Calculated properties

At the r²SCAN on HSE06 geometries level, C on N's site next to interstitial H in BN (space group F-43m) (charge -1, spin 1/2, about Cs symmetry, nucleus: N with 4 B at 1.55 to 1.57 Å, 2.54 Å from the atom with the most spin) (remark: this charge is never the stable one) shows a ¹⁴N nuclear quadrupole coupling constant of -0.15 MHz and a N↑ − N↓ in the atom's Voronoi cell of 0.016 electrons.
According to r²SCAN, InAlP2 (P-4m2) doped with cadmium to 6.8×10²⁰ cm⁻³ (6.25% of the aluminum sites) (ordered alloy supercell, periodic charge-neutral doping, pristine r2SCAN lattice constants, SOC not included) (remark: not checked against measurements) has a ΔEV on doping (host-core aligned) of 0.073 eV, a valence-band-edge spectral weight after doping of 94 %, a VBM weight on Cd of 1.9 %, a conduction-band shift ΔEc relative to the undoped crystal, aligned at the host cores of 0.062 eV, a remaining spectral weight at the bottom of the conduction band of 97 % and a Cd contribution to the conduction band minimum of 1.1 %.
At the HSE06 on r²SCAN geometries level, a Ga atom (with a share of the trapped electrons; neighbours O at 1.84, 1.87 and 1.88 Å; nearest metal In at 2.64 Å; 1.71 Å from the defect) at an O vacancy with one H 2.3 Å away (charge -1; as H on metal; the missing O was bonded to 1 In and 2 Ga; the metals nearest to the vacant site are Ga at 1.7 Å, In at 1.7 Å, Ga at 2.2 Å, Zn at 3.2 Å and In at 3.2 Å) in a-In–Ga–Zn–O with cation ratio In:Ga:Zn = 2:1:1 (remark: such values missed their lab check; a learned potential made the glass; it may ionize in a larger cell; metals trap two of the electrons, and in HSE06 such forms are almost never as stable as charge +1) shows a ⁷¹Ga quadrupolar coupling constant C_Q of 18.3 MHz and a quadrupolar asymmetry of 0.51.
According to rev-vdW-DF2, the reaction CH3NH* → CH2NH* + H* on Si-terminated HfSi(210) (axes b < c < a) (remark: not checked against measurements) has a ΔE of reaction with adsorbates at infinite separation of 0.14 eV.
At the r²SCAN+rVV10 level, the reaction Ga(C2H5)3(g) → Ga(C2H5)2* + C2H5* (dissociative adsorption) at the two atoms of one dimer (bare As and bare As) on pristine AlAs(001) c(4×4)β (at the center dimer of a dimer block, 1.28 nm² supercell) shows a ΔE_ZPE of the intrinsic activation barrier (adsorbed state → TS) of -0.02 eV, a zero-point energy correction to the transition-state energy relative to the separated reactants of -0.02 eV and a zero-point energy correction to the adsorption energy before reaction of 0.00 eV.
At the r²SCAN level, Ga in the symmetric tilt Σ3(112)/[1-10] GB of fcc Al (area per solute atom of 0.78 nm²) (remark: only its sign was checked against measurements) shows a Rice-Wang change in work of separation per solute atom, solute at its most stable site on either fracture surface (negative if embrittling) of -0.27 eV and a segregation-induced change in ideal work of fracture per unit area, solute at its most stable site on either fracture surface of -0.06 J m-2.
At the LC-ωPBE-D3(BJ)/SMD//B3LYP-D4 level, the aqueous cleavage of the Si-O bond of Si(CH3)(OH)2-OSi(OH)3 (a cluster model of a low-k organosilicate) by HF with H3PO4 (3 further explicit waters, etchant at 1 mol/L, its parts already together, associative path) (remark: this method missed its lab check; the change with temperature is unreliable) shows a base-10 logarithm of the per-bond Eyring rate in s⁻¹ at 80 °C and a pre-associated etchant concentration of 1 mol L⁻¹ of 0.8 and a base-10 logarithm of the per-bond Eyring rate in s⁻¹ at 160 °C and a pre-associated etchant concentration of 1 mol L⁻¹ of 0.7.
According to r²SCAN+rVV10, a surface Ni atom (bonded to 5 Si, and to I of the adsorbate; 0.1 Å above the adsorbate-free surface's top heavy atom) beside reacted TiI4 (split into I2Ti (on Ni and Si), I (on Si) and I (on Ni)) on bare, unpassivated NiSi(010) (space group No. 62, Pnma setting, b shortest) (areal coverage of 0.89 per square nanometer) (remark: the thin slab distorts; the surface is metastable, as it has a lower form; other products may be lower) has a distance from Ni to its nearest bonded Si neighbour of 2.33 angstrom, a largest bonded Ni–Si distance of 2.55 angstrom and a Ni–I bond length to the adsorbate of 2.64 angstrom.